WC gives Y4Ir2AgAuC2 (I4/mmm) (remark: doubtful: it includes the strain energy of another functional's geometry) an excess enthalpy over a mechanical mixture of P4/mmm Y2IrAuC and P4/mmm Y2IrAgC of -0.883 meV per atom.